Calculated properties

According to DFT (r2SCAN), a Zn atom (bonded to 4 O at 1.89 to 2.09 Å) in non-crystalline In–Ga–Zn oxide with [In]:[Ga]:[Zn] = 3:1:1 (quenched, defect-free, sample ID 7) (remark: such values missed their lab check; a learned potential made the glass) has a quadrupole coupling C_Q of ⁶⁷Zn of 26.6 MHz and a field-gradient asymmetry η of 0.83.
According to DFT (r2SCAN), Sc on Ti's site in anatase TiO2 [I41/amd] (net spin 1 μB at charge 0 and 0 μB at charge -1) (remark: the same atoms are lower as another defect; the host itself traps this carrier about as well; this method missed its lab check) has a transition level above valence band (0/-1) of 0.09 eV and a transition level below conduction band (0/-1) of 2.43 eV.
At the optB88-vdW//rev-vdW-DF2 level, RuCl₂(CO)₃* → RuCl(CO)₃* + Cl* over RuSi(110) in the CsCl structure type, Ru/Si-terminated, carrying 6.2 CH₃/nm² (simulation cell of 0.97 nm² in the surface plane) (remark: the same calculation in rev-vdW-DF2 missed its lab check on clean surfaces' barriers; the surface itself rearranges; the layer rearranges into a higher form than its reference, and a lower one may exist; an adsorbed state may be short-lived; the barrier may be too high, as the path starts above the reactants' lowest state; the saddle has no imaginary mode on a rigid slab) shows an activation barrier from the adsorbed reactant of 1.00 eV.
At the DFT (r2SCAN) level, Re substituting for Al (Re_{Al}) in α-aluminium oxide (charge +4, atom: O with 1 Re at 1.82 Å and 3 Al at 1.96 to 2.21 Å, 1.8 Å from the defect) shows a Bader charge of O (ground state) of -1.18 e and a change in the Bader charge of O (from the perfect crystal) of 0.49 e.
At the RPBE//rev-vdW-DF2 level, the Si₂H₆* → 2 SiH₃* reaction on silicon-terminated CoSi₂(111) carrying a 6.3 nm⁻² CH₂CHCH₂ precoverage (simulation cell of 1.12 nm² in the surface plane) (remark: the surface itself rearranges; the layer rearranges into a higher form than its reference, and a lower one may exist; the search may have missed a lower arrangement of the layer; no saddle, and the path may rise further) shows an energy of the proposed path's top above the separately adsorbed products of 1.37 eV.
According to BEEF-vdW on rev-vdW-DF2 geometries, an ordered monolayer of the thiol C6H6S (R-SH → RS* + H*, R = phenyl, H* on a surface anion) on bare tetragonal SrTiO3(001), TiO2-ended (areal density 4.95 nm⁻², 3-molecule supercell) (remark: not checked against measurements; not every molecule is bonded to the surface; protons moved, so the layer isn't quite the equation's product) has a reaction energy per molecule (from the uncoated surface and the gas, negative if favourable) of -0.81 eV.
According to hybrid DFT (HSE06), Pb substituting for Zr (Pb_{Zr}) in monoclinic zirconium oxide (charge +1, spin 1/2, about C1 symmetry, nucleus: O with 2 Zr at 2.08 to 2.13 Å, 1 O at 2.31 Å and 1 Pb at 2.49 Å, with the most spin) has a principal ¹⁷O hyperfine value (smallest in size) of 34.8 MHz, a principal ¹⁷O hyperfine value (middle in size) of 36.4 MHz, a principal ¹⁷O hyperfine value (largest in size) of -224 MHz and a core-polarization part of the isotropic ¹⁷O hyperfine coupling of 74.5 MHz.
According to rev-vdW-DF2, the reaction Al(C2H5)3* → Al(C2H5)2* + C2H5* on Al-terminated RuAl(100) precovered with 1.9 chd per nm² (1.61 nm² cell, chd: 1,3-cyclohexadiene) (remark: this method missed its lab check on clean surfaces' barriers; the barrier may be too high, as the path starts above the reactants' lowest state) has an activation barrier from the adsorbed reactant of 1.00 eV and an energy of the transition state relative to the gas-phase reactant of -0.69 eV.
According to DFT (r2SCAN), S at the asymmetric 82° grain boundary (-1 3 -2)/(-1 0 1) in C54 TiSi2 (lowest arrangement found, 4.97 solute atoms per nm², with a the shortest axis and c the longest) (remark: the solute changed the boundary's structure; a lower structure may exist) has a mean Bader charge of the S solute atoms of -1.17 e.
According to rev-vdW-DF2 on r²SCAN+rVV10 geometries, one HF molecule in boron-doped amorphous silica (4 B per 15 Si, Si₃₀B₈O₇₂ supercell) (remark: not checked against measurements; the glass is a bond-switching model) has a solution energy at the lowest site (from the free gas, negative if bound, median over 5 cells) of -0.48 eV.
At the harmonic transition-state theory on r²SCAN+rVV10//rev-vdW-DF2 level, the decomposition of CH₂OH* into CHOH* and H* over the Mo/Si-terminated (110) facet of MoSi₂ in its tetragonal phase (remark: the same calculation in rev-vdW-DF2 missed its lab check on barriers) shows a log10 of the forward rate constant in s⁻¹ (200 °C) of 6.6, a log10 of the forward rate constant in s⁻¹ (300 °C) of 7.9, a log10 of the forward rate constant in s⁻¹ (400 °C) of 8.8 and a log10 of the backward rate constant in s⁻¹ (300 °C, per site at unit coverages) of 7.6.
According to hybrid DFT (HSE06), a C vacancy near the interface of SiO2 on the polar faces of 4H-SiC (model 3) (1.2 Å into the 4H-SiC from interface 1, the Si face, (0001), of 4H-SiC against SiO2, at a site bonded to 4 Si) (remark: one site in one model; a metastable level; the defect moves or rebonds away from this site; this method missed its lab check) has a transition level above valence band of amorphous SiO2 (+1/0) of 3.71 eV and a transition level below conduction band of amorphous SiO2 (+1/0) of 3.76 eV.
According to r²SCAN+rVV10, the removal of one surface atom as SiBr3(g) on Si(111) slab with Br surface coverage of 10.4 atoms per square nanometre, built from the bare (2×2) surface with adatoms and rest atoms (lateral cell area of 1.53 nm²) (remark: not checked against measurements; a rebuilt layer, which a real surface needn't reach; an upper bound) has a removal energy (at the easiest site found, with any ligands taken from the surface) of 1.97 eV.
At the BEEF-vdW on rev-vdW-DF2 geometries level, an ordered monolayer of the silanetriol C6H8O3Si (O-H* + R-Si(OH)3 → O-Si(OH)2R* + H2O, R = phenyl) on hydroxylated rutile SnO2(110), with 4.7 terminal OH and 4.7 bridging OH per nm² (areal density 4.66 nm⁻², 2-molecule supercell) (remark: not checked against measurements; sensitive to the slab's thickness; the silanes aren't cross-linked; includes a rearrangement of the surface) shows a reaction energy per molecule (from the uncoated surface and the gas, negative if favourable) of 0.18 eV.
At the r²SCAN+rVV10 level, the band of the O-H stretch of hydrogen-bonded OH bonded to Si (the highest in wavenumber of 4 such; one mode per cell) at the reacting site before the step Si-O-H* + HfCl4 → Si-O-HfCl3* + HCl (earlier: SiCl4 binds at O-H and loses Cl as HCl, then H2O replaces the grafted group's Cl with OH, releasing HCl (three times)) on α-cristobalite SiO2(101) with 4.9 single silanols per nm² (1.6 nm² cell) shows a mean length of the stretching bonds of 0.970 Å, a Cartesian force constant between the bond's two atoms (along the bond) of 45.8 eV/Å² and a hydrogen-bond length from H to O of 2.02 Å.
According to optB86b-vdW on r²SCAN geometries, In substituting for Si (In_{Si}) in iridium monosilicide (IrSi) [Pnma] (rich limits from the elemental reference phases or the onset of spontaneous vacancy formation, neglecting secondary compound phases) (remark: not checked against measurements) has a solution energy (Ir-rich, In from bulk In) of 0.60 eV and a solution energy (Si-rich, In from bulk In) of 1.90 eV.
According to DFT (r2SCAN), an O atom (bonded to 2 In and 1 Zn; to 2 In and 2 Zn without the defect; 3.56 Å from the defect) at interstitial H (charge +1; as a hydroxyl; nearest metals In at 2.6 Å, In at 2.6 Å, In at 2.6 Å, In at 2.8 Å and In at 3.4 Å) in amorphous In-Zn oxide (In:Zn = 5:1) (remark: such values missed their lab check; a learned potential made the glass; the sign means little, as η is near 1) has a quadrupole coupling C_Q of ¹⁷O of -1.19 MHz and a field-gradient asymmetry η of 0.96.
According to rev-vdW-DF2, the reaction MoH2Cp2* + H* → MoHCp2* + H2* on Si-terminated Mo5Si3(110) (remark: this method puts whole depositions too far uphill) has a reaction energy (each species adsorbed separately) of 0.18 eV.
According to RPBE//rev-vdW-DF2, the reaction Ta(CH3O)2(NH2)* → Ta(CH3OH)(CH3O)(NH)* on N-terminated ε-TaN(10-11) has an activation barrier from the adsorbed reactant of 1.53 eV.
At the hybrid DFT (HSE06) level, a pair made of Y substituting for Hf and interstitial H (Y_{Hf}–Hᵢ) in monoclinic hafnium dioxide (total spin moment of 0 μB in the 0 charge state and 1 μB in the -1 charge state) (remark: one charge is never the lowest (negative U); such values missed their lab check) shows a relaxation energy (charge 0, from the geometry of charge -1) of 1.02 eV, a Huang Rhys factor (charge 0, from the geometry of charge -1) of 26, an effective phonon energy (charge 0, along the 0/-1 configuration coordinate) of 33 meV and an effective phonon energy (charge -1, along the 0/-1 configuration coordinate) of 29 meV.
According to PBE0-D3(BJ)/SMD//B3LYP-D4, the aqueous reaction of the H₂F₃⁻ ion with Si(OH)₃-OB(OH)₂ (a model cluster for borosilicate glass) that breaks the Si–O bond (3 added explicit waters, c(etchant) = 1 mol/L, along the associative path) (remark: this method missed its lab check) has a Gibbs energy barrier at 25 °C (largest rise from the reactants or any minimum reached first) of 39.6 kJ/mol and a log10 of the Eyring rate per bond in s⁻¹ (25 °C, 1 mol/L of etchant) of 5.9.
At the r²SCAN+rVV10 on rescaled r²SCAN geometries level, interstitial F (Fᵢ) in nickel disilicide (NiSi₂) [Fm3̄m] (most favorable position, F surrounded by 8 Si and 6 Ni atoms, supplied by HF decomposition with H₂ evolution) (remark: not checked against measurements) shows a solution energy (without zero-point energy) of 2.39 eV and a solution energy (with zero-point energy from r2SCAN) of 2.32 eV.
According to DFT (r2SCAN), the V_Ir–S complex in iridium(IV) oxide (IrO₂) [P4₂/mnm] (S adjacent to 3 O) (remark: rough, from a coarse k-mesh) has a relaxation volume of 1.5 Å³.
According to harmonic transition-state theory on rev-vdW-DF2, the surface reaction CCCHO(ads) + O(ads) → CCCO(ads) + OH(ads) on Rh(100) (remark: this method missed its lab check on barriers) has a log10 of the forward rate constant in s⁻¹ (200 °C, per site at unit coverages) of 0.4, a log10 of the forward rate constant in s⁻¹ (300 °C, per site at unit coverages) of 2.8, a log10 of the forward rate constant in s⁻¹ (400 °C, per site at unit coverages) of 4.4 and a log10 of the backward rate constant in s⁻¹ (300 °C, per site at unit coverages) of 2.7.
According to DD-RSH-CAM, Se on O's site in Zn2SnO4 [P4122] (on the 8d site with 3 Zn + 1 Sn neighbours at a mean 2.04 Å) has a distance from the Se atom to its nearest neighbour, O (charge +4) of 1.77 Å, a displacement of the Se atom from the lattice site (charge +4) of 1.72 Å, a distance from the Se atom to its nearest neighbour, O (charge +2) of 1.85 Å, a displacement of the Se atom from the lattice site (charge +2) of 0.66 Å, a distance from the Se atom to its nearest neighbour, Zn (charge 0) of 2.34 Å and a displacement of the Se atom from the lattice site (charge 0) of 0.35 Å.
According to r²SCAN+rVV10, the reaction Si-OH + H2S → Si-SH + H2O of one molecule with one Si-OH bond in OH-containing amorphous SiO₂ (OH/Si molar ratio 1/6, cell composition Si₃₆O₇₅H₆) (local environment of one typical 1.61 Å bond: 4 O around the attacked Si, 1 H and 1 Si on the leaving O, whose remaining bond makes 120° with that bond) (remark: barely checked against measurements; the glass is a bond-switching model; probably about 0.2 eV too low, to judge by coupled cluster on molecules) has a transition-state energy (relative to the free gas and the empty glass) of 1.53 eV and an activation barrier (from the molecule's lowest state beside the bond) of 2.03 eV.
According to binary-encounter-Bethe (BEB) theory on G0W0 levels//ωB97X-D3(BJ), gaseous HfMe(NMe2)2 (name: bis(dimethylamido)(methyl)hafnium) (remark: not checked against measurements) has an electron-impact ionization rate coefficient (Maxwellian electrons, kT = 2 eV) of 2.3e-15 m³/s, an electron-impact ionization rate coefficient (Maxwellian electrons, kT = 3 eV) of 1.1e-14 m³/s, an electron-impact ionization rate coefficient (Maxwellian electrons, kT = 5 eV) of 5.1e-14 m³/s and an electron-impact ionization rate coefficient (Maxwellian electrons, kT = 10 eV) of 2.1e-13 m³/s.
At the DFT (r2SCAN) level, an O atom (bonded to 2 In and 1 Ga; 2.90 Å from the defect) at an O vacancy holding one H (charge +1; as H on metal; the missing O was bonded to 1 In and 2 Ga; nearest metals Ga at 1.9 Å, In at 2.3 Å, Ga at 2.8 Å, In at 3.5 Å and In at 3.6 Å) in a-In-Ga-O (cation ratio In:Ga = 1:1) (remark: not checked against measurements; a learned potential made the glass; without the cell's charged background, about 0.2 eV higher per unit of positive charge; with the core hole its sign may differ) shows an initial-state O 1s binding-energy shift (relative to its element's mean in the defect-free film) of 0.20 eV and an initial-state O 1s binding-energy shift (relative to the same atom without the defect) of -0.09 eV.
At the HISS level, interstitial H in amorphous In-W oxide (In:W = 5:1) (18 sampled sites that can trap electrons, Fermi level at the conduction band minimum) (remark: a learned potential made the glass; not checked against measurements; single trapped electrons weren't searched, and may be lower in hybrids) shows a share of sites whose stable charge is +1 of 56 % and a share of sites whose stable charge is -1 of 44 %.
At the HSE06 ΔSCF on r²SCAN geometries level, a pair made of Mg substituting for Al and Si substituting for Al (Mg_{Al}–Si_{Al}) in rhombohedral lanthanum aluminum oxide [R3̄c] (charge 0, atom: Mg with 6 O at 1.99 to 2.06 Å, part of the defect) (remark: such values missed their lab check, which had only other elements; the frozen core may make Mg's shifts 10 to 20% too large) shows a core-level Mg 2p binding-energy shift (relative to Mg on Al's site at charge -1) of 0.27 eV.
At the rev-vdW-DF2 level, an ordered monolayer of the amine C4H11N (R-NH2 → RNH2*, R = butyl) on adsorbate-free Ir(111) surface (areal density 3.93 nm⁻², 1-molecule supercell) shows a number of gauche bonds in the tails of 0 per cell, a mean number of bonds to the surface of 1 per molecule and a bond length from the molecule's N to the surface's Ir of 2.18 Å.
At the hybrid DFT (HSE06) level, zirconium adatom on a free-standing trigonal-prismatic (2H) MoTe₂ monolayer (remark: the same atoms are lower as another defect; not checked against measurements) shows a binding energy of the free neutral atom to the sheet (positive if bound) of 1.98 eV.